Computed values

Crystal & System & Functional & Remark & Reaction energy per molecule (from the uncoated surface and the gas, negative if favourable) [eV] \\
\hline
hydroxylated monoclinic HfO$_{2}$ (-111) carrying terminal OH at 2.3 nm⁻² and bridging OH at 2.3 nm⁻² & ordered monolayer of the silanetriol C12H28O3Si (O-H* + R-Si(OH)3 → O-Si(OH)2R* + H2O, R = dodecyl), 2.29 molecules/nm², 1 per cell & BEEF-vdW on rev-vdW-DF2 geometries & not checked against measurements; the silanes aren't cross-linked; protons moved, so the layer isn't quite the equation's product; includes a rearrangement of the surface & -1.97 \\